First-principles data

At the harmonic transition-state theory on rev-vdW-DF2 level, cyclo[C(C(C)(CH3))CHCC(C)CHCH]* + O* → cyclo[C(C(C)(CH2))CHCC(C)CHCH]* + OH* on Ru(10-11) (remark: this method missed its lab check on barriers) shows a log10 of the forward reaction rate per site in s⁻¹ at unit coverages and 200 °C of -3.3, a log10 of the forward reaction rate per site in s⁻¹ at unit coverages and 300 °C of -0.5, a log10 of the forward reaction rate per site in s⁻¹ at unit coverages and 400 °C of 1.4 and a log10 of the reverse rate coefficient in s⁻¹ per surface site at 300 °C, for unit coverages of the reacting species of 4.7.